First-principles data

| Formula | System | Functional | Remark | Thermodynamic threshold energy at 0 K [eV] |
|---|---|---|---|---|
| gas-phase ion-pair formation e⁻ + CuCp(CNMe) → CuCp⁺ + CNMe⁻ (as loosely held pieces) + e⁻ | CNMe: methyl isocyanide | PBE0-D3(BJ)//ωB97X-D3(BJ) | not checked against measurements | 10.02 |